Simulation summary

Within r2SCAN+U, Mn7Ti(PO4)12 in No. 1 is found to have an average partial charge on manganese by Bader partitioning of 2.17 e, an average partial charge on titanium by Bader partitioning of 2.51 e, an average partial charge on phosphorus by Bader partitioning of 3.90 e and an average partial charge on oxygen by Bader partitioning of -1.34 e.

Mg6RhAu2 in No. 164 was studied in r2SCAN, where its reflectivity (450 nm) equals 69 %, its reflectivity (550 nm) equals 68 %, its reflectivity (633 nm) equals 69 % and its reflectivity (650 nm) equals 69 %.

Within r2SCAN, Ca3AuAl3Sn2 in P-62m is found to have an average partial charge on calcium by Bader partitioning of 1.35 e, an average partial charge on gold by Bader partitioning of -2.69 e, an average partial charge on aluminum by Bader partitioning of 0.78 e and an average partial charge on tin by Bader partitioning of -1.85 e.

NdAl2Ge2 in No. 164 was studied in r2SCAN, where its shear modulus G equals 40.2 GPa, its E equals 102 GPa, its transverse contraction ratio equals 0.28, its crystal density equals 5.25 g/cm^3, its modulus of hydrostatic compression equals 76.1 GPa and its A_U equals 1.0.

Sc6Zn23Si in No. 225 was studied in r2SCAN (remark: metallic, and in good metals electrons carry most of the heat), where its B/G ratio equals 1.96, its longitudinal wave speed c_L equals 4.97 km/s, its transverse acoustic velocity equals 2.74 km/s, its average sound velocity equals 3.05 km/s, its θ_Debye equals 364 K and its glass limit of κ_lat equals 0.93 W m-1 K-1.

Sr5InS6 in No. 12 was studied in r2SCAN+rVV10, where its ΔE_f equals -2.11 eV atom⁻¹.

ZrCu4Al in No. 191 was studied in r2SCAN, where its abs. cross section per particle volume (small sphere in water, 400–700 nm) equals 20 μm²/μm³ and its abs. cross section per particle volume (small sphere in water, 700–1350 nm) equals 4.7 μm²/μm³.

FeCr2Ti3(PO4)6 in No. 1 was studied in r2SCAN+U, where its separation of the two highest valence bands in the VBM spin channel equals 0.52 eV and its energy distance to the opposite-spin VBM equals 0.09 eV.

Within r2SCAN+rVV10, Au2BiSb3 in No. 148 is found to have a magnitude of the Sb quadrupole coupling constant of 27.7 MHz and a Sb NQR frequency ν_NQR (highest line) of 7.61 MHz.

Cs3Re2SF10 in No. 139 was studied in HSE06, where its calculated energy gap equals 1.41 eV.

Zn2AuGaTe4 in No. 121 was studied in HSE06, where its calculated E_g^dir equals 1.33 eV, its calculated band gap in the presence of spin-orbit coupling equals 1.06 eV and its calculated direct band gap with SOC equals 1.06 eV.

CdCoBr4 in C2221 was studied in r2SCAN+U+rVV10, where its m_e* equals 9.80 m_e.

Within r2SCAN, Ba3Mg7Ge4 in No. 12 is found to have a Ba 5d projected DOS at the Fermi level (states/eV per Ba atom) of 0.45, a Ge 4s projected DOS at the Fermi level (states/eV per Ge atom) of 0.020 and a Ge 4p projected DOS at the Fermi level (states/eV per Ge atom) of 0.38.

Within r2SCAN, Ni2RhTe4 in No. 74 is found to have a reflectivity (450 nm) of 51 %, a reflectivity (550 nm) of 52 %, a reflectivity (633 nm) of 52 % and a reflectivity (650 nm) of 53 %.

La3Ga3Ge in No. 44 was studied in r2SCAN, where its K_0 equals 59 GPa.

Sc12Ni5In in No. 71 was studied in r2SCAN, where its imaginary part of the interband dielectric function at 3 eV equals 12 and its imaginary part of the interband dielectric function at 5 eV equals 5.9.